Computed values

[DFT-r2SCAN] Ti2CN (R-3m): ratio of the second-greatest to the greatest of the three principal plasma energies = 1, share of sunlight that a flat surface absorbs = 47 %, transmittance of daylight through a film 10 nm thick = 51 %, plasmonic quality −ε1/ε2 at 800 nm = 0.581, reflectance at 800 nm = 49 %, contrast of the reflectance between polarisations at 800 nm = 6 points
[DFT-r2SCAN] CdSbAs (R3m): ratio of the second-greatest to the greatest of the three principal plasma energies = 0.88, share of sunlight that a flat surface absorbs = 32 %, transmittance of daylight through a film 10 nm thick = 21 %, plasmonic quality −ε1/ε2 at 633 nm = 0.48, reflectance at 633 nm = 68 %, contrast of the reflectance between polarisations at 633 nm = 6 points
[DFT-r2SCAN] W2N3 (P63/mmc): ratio of the second-greatest to the greatest of the three principal plasma energies = 1, share of sunlight that a flat surface absorbs = 64 %, transmittance of daylight through a film 200 nm thick = 1 %, plasmonic quality −ε1/ε2 at 555 nm = 0.00, reflectance at 555 nm = 33 %, contrast of the reflectance between polarisations at 555 nm = 9 points
[DFT-r2SCAN] Ca₂ZnGa₃ (#8): ratio of the second-greatest to the greatest of the three principal plasma energies = 0.88, share of sunlight that a flat surface absorbs = 45 %, transmittance of daylight through a film 10 nm thick = 16 %, plasmonic quality −ε1/ε2 at 633 nm = 0.00, reflectance at 633 nm = 53 %, contrast of the reflectance between polarisations at 633 nm = 5 points
[DFT-r2SCAN] Sc₃Tc (#194): ratio of the second-greatest to the greatest of the three principal plasma energies = 0.93, share of sunlight that a flat surface absorbs = 38 %, transmittance of daylight through a film 200 nm thick = 0.00 %, plasmonic quality −ε1/ε2 at 555 nm = 0.21, reflectance at 555 nm = 60 %, contrast of the reflectance between polarisations at 555 nm = 4 points
[DFT-r2SCAN] Hf₃Zn₃N (#227): ratio of the second-greatest to the greatest of the three principal plasma energies = 1, share of sunlight that a flat surface absorbs = 47 %, transmittance of daylight through a film 10 nm thick = 27 %, plasmonic quality −ε1/ε2 at 633 nm = 0.00, reflectance at 633 nm = 53 %, contrast of the reflectance between polarisations at 633 nm = 0 points
[DFT-r2SCAN] oP10-CrB₄: ratio of the second-greatest to the greatest of the three principal plasma energies = 0.81, share of sunlight that a flat surface absorbs = 53 %, transmittance of daylight through a film 10 nm thick = 26 %, plasmonic quality −ε1/ε2 at 633 nm = 0.00, reflectance at 633 nm = 46 %, contrast of the reflectance between polarisations at 633 nm = 13 points
[r2SCAN+rVV10] Cu₂SnTe₃ (#44) (remark: only rough, in a semimetal): ratio of the second-greatest to the greatest of the three principal plasma energies = 0.79
[DFT-r2SCAN] Hf₄FeN₂ (#63): ratio of the second-greatest to the greatest of the three principal plasma energies = 0.68, share of sunlight that a flat surface absorbs = 50 %, transmittance of daylight through a film 10 nm thick = 31 %, plasmonic quality −ε1/ε2 at 633 nm = 0.00, reflectance at 633 nm = 47 %, contrast of the reflectance between polarisations at 633 nm = 5 points
[r2SCAN+rVV10] PrMo2Si2C (P4/mmm): ratio of the second-greatest to the greatest of the three principal plasma energies = 1, share of sunlight that a flat surface absorbs = 45 %, transmittance of daylight through a film 10 nm thick = 25 %, plasmonic quality −ε1/ε2 at 633 nm = 0.00, reflectance at 633 nm = 55 %, contrast of the reflectance between polarisations at 633 nm = 5 points
[DFT-r2SCAN] Cu₇Ge (#225): ratio of the second-greatest to the greatest of the three principal plasma energies = 1, share of sunlight that a flat surface absorbs = 23 %, transmittance of daylight through a film 10 nm thick = 29 %, plasmonic quality −ε1/ε2 at 532 nm = 0.92, reflectance at 532 nm = 68 %, contrast of the reflectance between polarisations at 532 nm = 0 points
[r2SCAN+rVV10] Ba₂ZnIn₇ (#99): ratio of the second-greatest to the greatest of the three principal plasma energies = 1, share of sunlight that a flat surface absorbs = 38 %, transmittance of daylight through a film 10 nm thick = 16 %, plasmonic quality −ε1/ε2 at 633 nm = 0.00, reflectance at 633 nm = 58 %, contrast of the reflectance between polarisations at 633 nm = 0 points
[DFT-r2SCAN] Sc2ZnN (Cmcm): ratio of the second-greatest to the greatest of the three principal plasma energies = 0.50, share of sunlight that a flat surface absorbs = 50 %, transmittance of daylight through a film 10 nm thick = 36 %, plasmonic quality −ε1/ε2 at 633 nm = 0.00, reflectance at 633 nm = 50 %, contrast of the reflectance between polarisations at 633 nm = 15 points
[r2SCAN+rVV10] Zr₂Nb₂C₃ (#12): ratio of the second-greatest to the greatest of the three principal plasma energies = 0.75, share of sunlight that a flat surface absorbs = 49 %, transmittance of daylight through a film 10 nm thick = 28 %, plasmonic quality −ε1/ε2 at 633 nm = 0.00, reflectance at 633 nm = 48 %, contrast of the reflectance between polarisations at 633 nm = 2 points
[DFT-r2SCAN] Fe5GaAl4 (P4/mmm): ratio of the second-greatest to the greatest of the three principal plasma energies = 1, share of sunlight that a flat surface absorbs = 45 %, transmittance of daylight through a film 10 nm thick = 21 %, plasmonic quality −ε1/ε2 at 633 nm = 0.00, reflectance at 633 nm = 53 %, contrast of the reflectance between polarisations at 633 nm = 3 points
[DFT-r2SCAN] Ti₃CSe (#63): ratio of the second-greatest to the greatest of the three principal plasma energies = 0.97, share of sunlight that a flat surface absorbs = 43 %, transmittance of daylight through a film 10 nm thick = 30 %, plasmonic quality −ε1/ε2 at 633 nm = 0.11, reflectance at 633 nm = 55 %, contrast of the reflectance between polarisations at 633 nm = 3 points
[DFT-r2SCAN] Heusler Ni₂MnAl: ratio of the second-greatest to the greatest of the three principal plasma energies = 1, share of sunlight that a flat surface absorbs = 40 %, transmittance of daylight through a film 200 nm thick = 0.00 %, plasmonic quality −ε1/ε2 at 555 nm = 0.00, reflectance at 555 nm = 46 %, contrast of the reflectance between polarisations at 555 nm = 0 points
[DFT-r2SCAN] In₈S (#139): ratio of the second-greatest to the greatest of the three principal plasma energies = 0.86, share of sunlight that a flat surface absorbs = 20 %, transmittance of daylight through a film 200 nm thick = 0.00 %, plasmonic quality −ε1/ε2 at 555 nm = 1.24, reflectance at 555 nm = 78 %, contrast of the reflectance between polarisations at 555 nm = 13 points
[DFT-r2SCAN] Pd4Se (P-421c): ratio of the second-greatest to the greatest of the three principal plasma energies = 1, share of sunlight that a flat surface absorbs = 44 %, transmittance of daylight through a film 10 nm thick = 30 %, plasmonic quality −ε1/ε2 at 633 nm = 0.09, reflectance at 633 nm = 53 %, contrast of the reflectance between polarisations at 633 nm = 0 points
[DFT-r2SCAN] Mg₂Pd₃In₃ (#166): ratio of the second-greatest to the greatest of the three principal plasma energies = 1, share of sunlight that a flat surface absorbs = 24 %, transmittance of daylight through a film 10 nm thick = 46 %, plasmonic quality −ε1/ε2 at 633 nm = 2.03, reflectance at 633 nm = 82 %, contrast of the reflectance between polarisations at 633 nm = 11 points
[r2SCAN+rVV10] FeGa₂Al₆ (#189): ratio of the second-greatest to the greatest of the three principal plasma energies = 0.42, share of sunlight that a flat surface absorbs = 33 %, transmittance of daylight through a film 10 nm thick = 6 %, plasmonic quality −ε1/ε2 at 633 nm = 0.00, reflectance at 633 nm = 67 %, contrast of the reflectance between polarisations at 633 nm = 5 points
[DFT-r2SCAN] Pd₈Se (#139): ratio of the second-greatest to the greatest of the three principal plasma energies = 0.88, share of sunlight that a flat surface absorbs = 26 %, transmittance of daylight through a film 10 nm thick = 23 %, plasmonic quality −ε1/ε2 at 633 nm = 0.90, reflectance at 633 nm = 73 %, contrast of the reflectance between polarisations at 633 nm = 3 points
[DFT-r2SCAN] Y₂Cu₂In (#127): ratio of the second-greatest to the greatest of the three principal plasma energies = 0.66, share of sunlight that a flat surface absorbs = 41 %, transmittance of daylight through a film 10 nm thick = 34.4 %, plasmonic quality −ε1/ε2 at 555 nm = 0.02, reflectance at 555 nm = 43 %, contrast of the reflectance between polarisations at 555 nm = 21 points
[r2SCAN+rVV10] μ-Nb6Co7 (R-3m): ratio of the second-greatest to the greatest of the three principal plasma energies = 1, share of sunlight that a flat surface absorbs = 33 %, transmittance of daylight through a film 10 nm thick = 14 %, plasmonic quality −ε1/ε2 at 633 nm = 0.13, reflectance at 633 nm = 63 %, contrast of the reflectance between polarisations at 633 nm = 1 points